Calculated properties

| formula | space group | system | theory | remark | result |
|---|---|---|---|---|---|
| O atom in an interstitial site of the asymmetric 22° (10 -9 -1 7)/(5 -11 6 7) GB in hcp Ru | - | 136 sites prescreened with a machine-learned potential, this one at rank 2 from the most stable, 0.84 solute atoms per square nanometre | r2SCAN meta-GGA | not checked against measurements | segregation energy from its most stable site in bulk Ru (negative if bound) -2.48 eV |
| 4H-SiC | - | substitutional In impurity at the Si site (InSi), 4H polytype, charge 0, spin 1/2, on the hexagonal site of Si, about C1 symmetry, nucleus: C with 4 Si at 1.88 to 1.89 Å, 5.93 Å from the atom with the most spin | r2SCAN on HSE06 geometries | in a test radical the isotropic part was over 25% off the all-electron value | isotropic ¹³C hyperfine coupling a 13.3 MHz; axial ¹³C hyperfine coupling b (A∥ = a + 2b) 8.54 MHz |
| wurtzite-type AlN doped with hafnium on 4.17% of the cation sites and carbon on 4.17% of the anion sites | - | cell and ions relaxed to zero stress, single Al46Hf2C2N46 SQS cell | r2SCAN+rVV10 | - | effective coordination number of Al 4.0; mean bond length of Al 1.897 Å; effective coordination number of Hf 4.1; mean bond length of Hf 2.070 Å; effective coordination number of N 4.0; mean bond length of N 1.899 Å |
| Cl-terminated Si(100)-(2×1), one Cl per dimer atom | - | etch step (*Ge)2SiCl2 + Cl(g) → (*Ge)SiCl3 + *Ge• (Cl• breaking the Si-Ge back bond, from the Si side; once the site has reacted with 1 Cl2; Ge in place of two of the site's Si neighbours), cell area 1.18 nm² | rev-vdW-DF2//r2SCAN+rVV10 | not checked against measurements; includes the strain of a crowded layer; the path was followed in a higher electronic state; without the halogen atom's spin-orbit coupling | reaction energy (from the separated reactants to the product) -2.60 eV |
| H-adatom-decorated Zr_W in isolated 1L 2H-WS2 | - | - | rev-vdW-DF2 | the same atoms are lower as another defect; a lower bound, as the guest's own compounds aren't counted; not checked against measurements | formation energy when neutral (W-rich, with Zr from hcp Zr and H from H2 gas) -0.07 eV; formation energy when neutral (S-rich, with Zr from hcp Zr and H from H2 gas) -2.56 eV |
| amorphous TiO2 surface bearing 4.1 OH groups per nm² | - | reaction O-[C3H9Si]* + Ru(EtCp)2 → O-Ru(EtCp)* + [C3H9Si]EtCp (Ru(EtCp)2 = bis(ethylcyclopentadienyl)ruthenium) at a full inhibitor layer of (dimethylamino)trimethylsilane (bound by SiMe3(NMe2) + H* → SiC3H9* + C2H7N; 3.4 per nm²), supercell area 1.46 nm², p_gas = 10 Pa | transition-state theory on rev-vdW-DF2//r2SCAN+rVV10 | not checked against measurements; one patch of a glass that a learned potential made; with estimated vibrations | Arrhenius activation energy of desorption of the gaseous product (250 °C) 0.79 eV; log10 of the rate constant of desorption of the gaseous product in s⁻¹ (250 °C) 10.5 |
| Heusler Ni2NbAl | - | - | r2SCAN meta-GGA | not checked against measurements; the lattice has imaginary phonons at 295 K in one or more functionals | Fermi surface area summed over both spins 24.3 Å⁻²; mean Fermi velocity 3.89 ×10⁵ m/s; density of states at the Fermi level 0.535 states/(eV atom) |
| a-Si3N4 with 4.3 NH2/nm² and 4.3 NH/nm² | - | reaction N-H* + MoCl5 → N-MoCl4* + HCl at a full inhibitor layer of benzoic acid (bound by PhCOOH + NH2* → C7H5O2* + NH3; 4.3 per nm²), supercell area 1.16 nm², p_gas = 10 Pa | transition-state theory on rev-vdW-DF2//r2SCAN+rVV10 | not checked against measurements; a higher saddle may lie on the way; an unconfirmed saddle; its edge-sharing tetrahedra may be unusually reactive; one patch of a glass that a learned potential made; the by-product is still bonded; the slab has a lower form; with estimated vibrations | log10 of the reverse rate constant in s⁻¹ (400 °C) 10.1 |
| H-covered Ge(100) at 9.4 H atoms/nm², starting from the clean p(2×2) buckled-dimer surface | - | reaction 1/2 H2(g) → H(surface), cell area 1.28 nm² | RPA@PBEsol//r2SCAN+rVV10 | r2SCAN+rVV10 missed its lab check on metals; a rebuilt layer, which a real surface needn't reach | mean reaction energy (from zero up to this coverage) -0.35 eV |
| wurtzite BeO | P63mc | interstitial W | DD-RSH-CAM | this charge state isn't settled | distance from the W atom to its nearest neighbour, Be (charge 0) 2.09 Å; distance from the W atom to its nearest neighbour, Be (charge -2) 2.07 Å; distance from the W atom to its nearest neighbour, Be (charge -4) 1.98 Å |
| OH/Cl/Si0.5Ge0.5(100)-(2×1) with 1 ML Cl, i.e. one Cl per surface dimer atom | - | molecular adsorption, coverage 0.82 nm⁻² | r2SCAN+rVV10 | one random arrangement of the alloy; a bond of the surface opens | deformation energy of the surface 2.21 eV; deformation energy of the adsorbate 0.01 eV; interaction energy of the deformed adsorbate and surface -5.30 eV; nonlocal dispersion term of the adsorption energy -0.13 eV; zero-point energy change on adsorption 0.13 eV; highest harmonic wavenumber of the adsorbate 3628 cm-1 |
| pseudomorphic Pt on Al(110) | - | - | DFT (PBEsol) | the same calculation in r2SCAN+rVV10 missed its lab check on wetting; the program warned about an electronic state; the first layer mixes with or tears the substrate; includes a change of the substrate itself | binding energy per atom of the first monolayer against free atoms (positive if bound) 8.44 eV |
| S substituting for Si at the coincidence interface of C54 TiSi2(001) with two sheets of graphene | - | one solute atom per 0.59 nm², matched at 1:4 surface cells, rotated by 0.1°, graphene strained by -2.8% and -3.4%, with a the shortest axis and c the longest | RPBE+D4 | not checked against measurements; an idealized interface, with no sites tried inside the graphene | segregation energy from a substitutional site in bulk TiSi2 (negative if bound) (most stable site) -1.38 eV |
| orthorhombic Lu3Ir | Pnma, no. 62 | r2SCAN-relaxed structure, c < a < b | PBEsol + Boltzmann transport with a constant mean free path | the same calculation in r2SCAN missed its lab check; the mean Hall coefficient's sign depends on the scattering that is assumed | ordinary weak-field Hall coefficient at 295 K (negative if electron-like) (field along a) -4.64 ×10⁻¹⁰ m³/C; ordinary weak-field Hall coefficient at 295 K (negative if electron-like) (field along b) 1.21 ×10⁻¹⁰ m³/C; ordinary weak-field Hall coefficient at 295 K (negative if electron-like) (field along c) -2.08 ×10⁻¹⁰ m³/C; ordinary weak-field Hall coefficient at 295 K (negative if electron-like) (averaged over directions) -1.84 ×10⁻¹⁰ m³/C |
| the reaction Ni(iPr-dad)* → Ni* + iPr-dad* on Ni/Si-terminated NiSi(111) | - | iPr-dad: 1,4-diisopropyl-1,4-diazabutadiene | optB88-vdW//rev-vdW-DF2 | the same calculation in rev-vdW-DF2 missed its lab check; the barrier may be too low, as DFT didn't follow the whole path; the barrier may be far too high, as the path may not begin at the reactant's lowest pose | activation barrier from the adsorbed reactant 1.00 eV |
| In-Ga-Zn oxide (amorphous, 5:1:3 metal atomic ratio) | - | O atom (bonded to 3 In and 1 Ga at 1.85 to 2.41 Å), pristine, quenched model 4 | LAK on r2SCAN geometries | such values missed their lab check; a learned potential made the glass | quadrupole coupling C_Q of ¹⁷O -2.56 MHz |